Calculated properties

GGA-PBEsol gives lanthanum lutetium yttrium oxide (LaLuY<sub>2</sub>O<sub>6</sub>) (P3m1) (periodic 1/1 multilayer) a direction-averaged hole mass m<sub>h</sub> (harmonic mean) of 1.226 m₀.

GGA-PBEsol predicts that Cd2SSe (P3m1) has a direction-averaged hole mass m<sub>h</sub> (harmonic mean) of 0.217 m₀.